DFT results

tetragonal Th2RuPt3Si4 (P-4m2, tetragonal) by DFT (r2SCAN) → number of electrons in occupied 5d states per Pt atom 8.8, normalized first moment of the occupied Pt 5d projected density of states about E_F -4.80 eV, number of electrons in occupied 3p states per Si atom 2.7, normalized first moment of the occupied Si 3p projected density of states about E_F -4.11 eV
K4HgAs2 (R-3m) by GW (G₀W₀@r2SCAN) → computed E_g 1.87 eV
orthorhombic RhIrGe2 (Pmn21, orthorhombic) by DFT (r2SCAN) → volume-specific absorption cross-section σ_abs/V of a small sphere in H₂O (400–700 nm) 12 μm²/μm³, volume-specific absorption cross-section σ_abs/V of a small sphere in H₂O (700–1350 nm) 5.9 μm²/μm³
La5AuSe4 (Immm) by r2SCAN+rVV10 → Drude plasma energy ħΩ_p 2.36 eV, rms Fermi velocity ⟨v_F²⟩^(1/2) 3.04 ×10⁵ m/s, bulk resistivity × electron mean free path 30.1 ×10⁻¹⁶ Ω m², minimum plasma frequency 1.79 eV, ħω_p (max) 2.93 eV, resistivity scaling figure of merit ρλ for the best axis 19.4 ×10⁻¹⁶ Ω m²
orthorhombic Sc2HfPd5 (Pbam, orthorhombic) by DFT (r2SCAN) → ΔH_f -0.84 eV per atom
rhombohedral LiAgPa2O6 (R3, rhombohedral) by DFT (r2SCAN) → mean atoms-in-molecules (AIM) charge on Li 0.91 e, mean atoms-in-molecules (AIM) charge on Ag 0.63 e, mean atoms-in-molecules (AIM) charge on Pa 2.98 e, mean atoms-in-molecules (AIM) charge on O -1.25 e
tetragonal BeGeSb2 (I-42d, tetragonal) by DFT (r2SCAN) → r2SCAN-calculated gap in the absence of spin-orbit effects 0.20 eV
MgNi2RuC (P4/mmm), 99Ru Mössbauer spectrum by DFT (r2SCAN) → Ru isomer shift relative to Ru metal -0.38 mm/s, e²qQ for Ru -0.51 mm/s, principal EFG component V_zz at the Ru site -6.60 ×10²¹ V/m², EFG asymmetry (Ru) 0.00
monoclinic NaCuZn2Cl6 (C2/c, monoclinic) by r2SCAN+rVV10 → principal EFG component V_zz at the Na site -0.45 ×10²¹ V/m², EFG asymmetry (Na) 0.34, magnitude of C_Q(Na) 1.13 MHz, frequency of the uppermost Na NQR line 0.577 MHz, principal EFG component V_zz at the Cu site -4.86 ×10²¹ V/m², EFG asymmetry (Cu) 0.39
tetragonal Ta2NbCr (P4/mmm, tetragonal) by DFT (r2SCAN) → unscreened Drude ħω_p 6.43 eV, smallest principal value of unscreened ħω_p 4.76 eV, lowest plasmon excitation energy 21.70 eV, LSPR quality factor −ε′/ε″ (λ = 633 nm) 0.10, solar absorptance of an opaque sample 35 %, luminous transmittance T_lum for a 10 nm thin film 22 %
tetragonal MnPtO4 (I41md, tetragonal) by r2SCAN+U shifted to the HSE06 gap → computed offset of the absorption onset above the band gap 0.41 eV, direct absorption onset at α = 10 μm⁻¹ 2.69 eV, α_dir(589 nm) 5.0 per μm, photovoltaic efficiency limit of a 0.5 μm film from direct optical transitions 20.9 %
monoclinic ScSnF5 (C2/c, monoclinic) by DFT (r2SCAN) → mean atoms-in-molecules (AIM) charge on Sc 2.27 e, mean atoms-in-molecules (AIM) charge on Sn 1.65 e, mean atoms-in-molecules (AIM) charge on F -0.78 e